Simulation summary

Q: What does GGA-PBEsol give for Fr2KCl3 (P-3m1)?
A: The bulk modulus is 15 GPa.